Computed values

At the DFT (LDA) level, Mg3ZnGe2O8 (Cm) (remark: doubtful: it includes the strain energy of another functional's geometry) shows a ΔEf of -2.44 eV/atom.
At the DFT-PBEsol level, NaInS2 (R3m) shows a ΔEf of -0.90 eV/atom.